DFT results

Ba2AmRuO6 [Fm-3m] was studied in r2SCAN, where its distance between the nearest ruthenium and oxygen atoms equals 1.98 Å, its distance between the nearest americium and oxygen atoms equals 2.23 Å and its distance between the nearest barium and oxygen atoms equals 2.98 Å.
Within r2SCAN, ScZn3 [Cmcm] is found to have a NN Zn–Zn separation of 2.62 Å and a distance between the nearest scandium and zinc atoms of 2.82 Å.
Within r2SCAN, BaBiO3 [Imma] is found to have a distance between the nearest bismuth and oxygen atoms of 2.20 Å and a distance between the nearest barium and oxygen atoms of 2.71 Å.
Within r2SCAN, CuAgZn3 [Pnma] is found to have a distance between the nearest copper and zinc atoms of 2.51 Å and a distance between the nearest silver and zinc atoms of 2.66 Å.
Cs2LiPuBr6 [P-3m1] was studied in r2SCAN+U, where its distance between the nearest lithium and bromine atoms equals 2.78 Å, its distance between the nearest plutonium and bromine atoms equals 2.86 Å and its distance between the nearest cesium and bromine atoms equals 3.91 Å.
YCu5Al7 [Imm2] was studied in r2SCAN, where its distance between the nearest copper and aluminum atoms equals 2.50 Å, its NN Cu–Cu separation equals 2.52 Å, its NN Al–Al separation equals 2.63 Å and its distance between the nearest yttrium and aluminum atoms equals 2.98 Å.
Within r2SCAN, Ca3Mg2 [Fdd2] is found to have a distance between the nearest calcium and magnesium atoms of 3.41 Å.
Hf2CoNi [Amm2] was studied in r2SCAN, where its distance between the nearest cobalt and nickel atoms equals 2.63 Å and its distance between the nearest hafnium and cobalt atoms equals 2.64 Å.
Within r2SCAN, NaBi(CO3)2 [C2/c] is found to have a distance between the nearest carbon and oxygen atoms of 1.28 Å, a distance between the nearest bismuth and oxygen atoms of 2.30 Å and a distance between the nearest sodium and oxygen atoms of 2.38 Å.
Within r2SCAN, CrNi2Pt [P4/mmm] is found to have a distance between the nearest chromium and nickel atoms of 2.59 Å and a distance between the nearest nickel and platinum atoms of 2.59 Å.
Within r2SCAN+rVV10, RbAuNpS3 [Cmcm] is found to have a distance between the nearest gold and sulfur atoms of 2.41 Å, a distance between the nearest neptunium and sulfur atoms of 2.72 Å and a distance between the nearest rubidium and sulfur atoms of 3.32 Å.
Tl2UBr6 [P-1] was studied in r2SCAN+rVV10, where its distance between the nearest uranium and bromine atoms equals 2.76 Å and its distance between the nearest thallium and bromine atoms equals 3.35 Å.
Within r2SCAN, Pd5AlGe [P4/mmm] is found to have a distance between the nearest palladium and germanium atoms of 2.50 Å, a distance between the nearest palladium and aluminum atoms of 2.73 Å and a NN Pd–Pd separation of 2.73 Å.
RbCuSbCl6 [P1] was studied in r2SCAN+U+rVV10, where its distance between the nearest copper and chlorine atoms equals 2.24 Å, its distance between the nearest antimony and chlorine atoms equals 2.44 Å and its distance between the nearest rubidium and chlorine atoms equals 3.14 Å.
Within r2SCAN, Zr6C5N [C2/m] is found to have a distance between the nearest zirconium and carbon atoms of 2.34 Å and a distance between the nearest zirconium and nitrogen atoms of 2.35 Å.
BaTaH7 [P2_1] was studied in r2SCAN, where its distance between the nearest tantalum and hydrogen atoms equals 1.81 Å and its distance between the nearest barium and hydrogen atoms equals 2.50 Å.